Ag$_{2}$Rh$_{5}$ [I4/mmm, No. 139] by HSE06 => atomic volume 14.6 Å³/atom
AuBr$_{6}$Cu [R$\bar{3}$, No. 148] by SevenNet-l3i5 (machine-learned potential) => atomic volume 28.1 Å³/atom
C$_{20}$H$_{14}$N$_{4}$ [P$\bar{1}$, No. 2], at 3 GPa by PBEsol+D3(BJ) (remark: doubtful) => orientationally averaged effective hole mass (harmonic average) 1.673 m₀
Ir$_{5}$V$_{4}$W [P4/mmm, No. 123] by PBEsol+DMFT => calculated energy gap 0.00 eV
AsB$_{2}$In$_{2}$PSb$_{2}$ [Amm2, No. 38] by PBEsol+D3(BJ) (remark: doubtful: it includes the strain energy of another functional's geometry) => heat of formation 0.27 eV atom⁻¹
CN$_{3}$Nb$_{4}$ [Cmmm, No. 65] by HSE06 => density of electronic states g(E) within roughly 0.2 eV on either side of the Fermi level 0.288 states/eV per atom
ScB6As7 [R3] by r2SCAN => B$_{0}$ 113 GPa
CdRb$_{2}$SnTe$_{4}$ [I$\bar{4}$2m, No. 121] by PET-OMAD-S (machine-learned potential) (remark: without LO-TO splitting) => highest Γ-point phonon frequency 188 cm-1
Ba2Zr2N5 [P4/mmm] by SevenNet-0 (machine-learned potential) => lowest zone-center optical phonon frequency (negative if imaginary) 44.33 cm-1
K2BaSnI6 [R3], at 1 GPa by r2SCAN => conduction-band effective mass 0.97 m₀
ZrGeSiN4 [Imma] by HSE06 => calculated energy gap 1.59 eV
Ba$_{3}$Fe$_{2}$Se$_{9}$Sr [P3m1, No. 156], at 1.5 GPa by WC (remark: not the ground state) => density of electronic states g(E) within roughly 0.4 eV on either side of the Fermi level 0.741 states/eV per atom, largest atomic spin magnetic moment 2.801 Bohr magnetons
CaTl2Bi2 [I4/mmm] by r2SCAN-L (remark: doubtful: it includes the strain energy of another functional's geometry) => E − E(P63/mmc) -27.14 meV/atom
Lu2NBi [P4/nmm], at 4 GPa by SOGGA => atomic volume 20.1 Å³/atom
ordered In$_{4.5}$Ga$_{0.5}$Pb [P4/mmm, No. 123], +1.5% biaxial strain parallel to (010) by PBEsol => atomic volume 26.4 Å³/atom
CuCo5MoTa [P4/mmm] by r2SCAN+SOC => total magnetic moment per atom 0.12 μ_B/atom